HSE06 hybrid DFT gives Pb2SnTeO4Br2 [Amm2, no. 38] (+2.4% isotropic strain within the (100) plane) an a-axis length of 5.498 angstrom, a cell length b of 5.810 angstrom, a cell length c of 13.32 angstrom, a density of 6.905 g/cm3, a nearest-neighbor distance averaged over all atoms of 2.388 angstrom and a shortest center-to-vertex distance in the Te coordination polyhedron of 1.995 angstrom. r2SCAN+D3(BJ) gives As4Se2S3 [C2/c, no. 15] an a-axis length of 9.988 angstrom, a cell length b of 11.15 angstrom, a cell length c of 8.751 angstrom, a density of 3.997 g/cm3, a nearest-neighbor distance averaged over all atoms of 2.296 angstrom and a β angle of the conventional unit cell of 109.2 °. r2SCAN meta-GGA gives CdZnCu2Pt4Sc8 [P2/m, no. 10] an a-axis length of 8.072 angstrom, a cell length b of 4.670 angstrom, a cell length c of 8.083 angstrom, a density of 8.344 g/cm3, a nearest-neighbor distance averaged over all atoms of 2.806 angstrom and a β angle of the conventional unit cell of 109.3 °. r2SCAN+D3(BJ) predicts that C6H8As2 [P21/c, no. 14] (at a pressure of 4 GPa) has an a-axis length of 5.107 angstrom, a cell length b of 4.823 angstrom, a cell length c of 12.27 angstrom, a density of 2.714 g/cm3, a nearest-neighbor distance averaged over all atoms of 1.221 angstrom and a shortest center-to-vertex distance in the H coordination polyhedron of 1.086 angstrom. DFT (PBEsol) gives CaSr2NAs [Imma, no. 74] an a-axis length of 7.119 angstrom, a cell length b of 9.376 angstrom, a cell length c of 7.218 angstrom, a density of 4.195 g/cm3 and a nearest-neighbor distance averaged over all atoms of 2.579 angstrom. r2SCAN meta-GGA predicts that Mo4WNb3 [P4/mmm, no. 123] has an a-axis length of 3.201 angstrom, a cell length c of 12.83 angstrom, a density of 10.69 g/cm3 and a nearest-neighbor distance averaged over all atoms of 2.765 angstrom. r2SCAN meta-GGA gives HfSc2Ba3O9 [P-3m1, no. 164] an a-axis length of 5.909 angstrom, a cell length c of 7.252 angstrom, a density of 6.242 g/cm3 and a nearest-neighbor distance averaged over all atoms of 2.250 angstrom. r2SCAN+D3(BJ) predicts that Nb2W2S7Te [P3m1] has an a-axis length of 3.277 angstrom, a cell length c of 25.07 angstrom, a density of 6.449 g/cm3 and a nearest-neighbor distance averaged over all atoms of 2.464 angstrom.